First-principles data

According to harmonic transition-state theory on optB88-vdW//rev-vdW-DF2, CHC* → C2* + H* on the Si-terminated C54-TiSi₂(111) surface (remark: the same calculation in rev-vdW-DF2 missed its lab check on barriers; the surface itself rearranges) has a log₁₀ of the forward rate constant kf (s⁻¹) at 200 °C of 1.5, a log₁₀ of the forward rate constant kf (s⁻¹) at 300 °C of 3.6, a log₁₀ of the forward rate constant kf (s⁻¹) at 400 °C of 5.1 and a log10 of the reverse rate constant in s⁻¹ at 300 °C, per site at unit coverages of 6.1.
At the optB86b-vdW level, a parallel bilayer of SnS2 on GaSe midway between AbbA BcA and AbbA CaB stacking (bottom-up stacking notation, uppercase anions, strained into a commensurate 1×1 cell) (remark: not checked against measurements; sensitive to the choice of valence shells) shows an E − E(AbbA BcA) of 19.65 meV per unit cell and a spacing of the atomic planes bounding the van der Waals gap of 3.203 Å.